Computed values

CsMgInBi$_{2}$ in I$\bar{4}$m2, tetragonal by r2SCAN+rVV10 => magnetic moment 0.00 μB per atom
Zr$_{4}$Ir$_{7}$Ge$_{6}$ in Im$\bar{3}$m, cubic by PBE => magnetic moment 0.00 μB per atom
Na$_{3}$Ni$_{3}$MnO$_{8}$ in C2/m, monoclinic by r2SCAN+U (remark: the magnetic order is undecided) => magnetic moment 0.27 μB per atom
Ti3Ru4Rh2Sb3 in P-3m1 by r2SCAN => magnetic moment 0.42 μB per atom
K$_{2}$NiO$_{3}$ in Pnma, orthorhombic by r2SCAN+U => magnetic moment 0.00 μB per atom
TlAcSe2 in P63/mmc by r2SCANh => magnetic moment 0.00 μB per atom
InMoI$_{2}$Br$_{4}$ in Pmma, orthorhombic by r2SCAN+U+rVV10 => magnetic moment 0.00 μB per atom
Cu3FeGeS5 in P1 by r2SCAN => magnetic moment 0.00 μB per atom
B2CS in R3m by r2SCAN => magnetic moment 0.00 μB per atom
HgBF$_{4}$ in P3m1, trigonal by r2SCAN => magnetic moment 0.00 μB per atom
Fe$_{5}$O$_{3}$Br$_{9}$ in Cm, monoclinic by r2SCAN+U+rVV10 => magnetic moment 0.00 μB per atom
TiRuOsSi in F-43m by r2SCAN => magnetic moment 0.00 μB per atom
FeMoO4Br in Imm2 by r2SCAN+U => magnetic moment 0.00 μB per atom
vacancy-ordered double perovskite Rb$_{2}$HfCl$_{6}$ by r2SCAN+rVV10 => magnetic moment 0.00 μB per atom
Tl$_{2}$BaO$_{4}$ in Pnma, orthorhombic by r2SCAN => magnetic moment 0.00 μB per atom
Rb$_{3}$Tl$_{3}$Cr$_{2}$Se$_{6}$ in P$\bar{6}$2m, hexagonal by PBE => magnetic moment 0.00 μB per atom